trilithium phosphide (space group P6/mmm, hexagonal) was studied in r²SCAN+D3(BJ), where its computed E_gap equals 1.25 eV.
Within HSE06@PBE, a wurtzite zinc monoxide(10-10) slab (5.6 Å thick film) is found to have a computed smallest valence-to-conduction band gap at the same k-point of 2.999 eV. In the lab, bulk ZnO (P63mc) shows a band gap of 3.2 eV (300 K).
An ultrathin sheet of GaInS2 (space group R3m, rhombohedral) (3 layers thick) was studied in PBE+D3(BJ) (remark: doubtful), where its E_vac − E_CBM equals 5.10 eV.
Within PET-MAD-S 1.6 (machine-learned potential), an InScN2(11-20) slab (space group P3m1, trigonal) (5.3 Å thick film) is found to have a surface energy per unit area of 1.66 J m-2.
Within PET-OMat-S (machine-learned potential), Li4C2PN3 (space group Amm2, orthorhombic) is found to have a V/N of 14.7 Å^3/atom.
A neutral Sn-on-Si antisite (next to 4 Sn) in Sn2SiGe3 (space group P3m1) (36-atom cell) was studied in DFT-PBEsol, where its computed E_gap (HOMO-LUMO) equals 0.000 eV.
a TiHfSr2O6(100) slab (space group I4/m, tetragonal) (5.5 Å thick film) was studied in DFT (LDA), where its mean nearest-neighbour distance equals 1.989 Å, its height difference between the highest and lowest nuclei in the film equals 4.700 Å and its smallest interatomic separation equals 1.753 Å.
Within DFT-r2SCAN, the (11-20) surface of Ba2N (space group R-3m) (3.9 Å film) is found to have an electron work function of 1.70 eV.
The (0001) facet of low quartz (silicon(IV) oxide) (5.5 Å thick film) was studied in rigid-ion Morse (force field), where its surface energy per unit area equals 2.65 J m-2. As measured, SiO2 (quartz, P3121) has a mean surface energy of 0.78 J/m² (powder).
a Mg3HgS3Se(11-20) slab (space group P3m1, trigonal) (10.3 Å thick film) was studied in PET-OMAD-S (machine-learned potential), where its surface energy per unit area equals 0.45 J m-2.
Within DFT-PBEsol, AlIn4P3Sb2 (space group R3m, rhombohedral) is found to have a lowest optical phonon frequency at Γ (imaginary shown as negative) of 28.33 1/cm.
Within DFT-PBE, Sb2POCl (space group P4/nmm, tetragonal) is found to have a mean density of states in a window of roughly ±0.2 eV centred on EF of 0.185 states/eV per atom.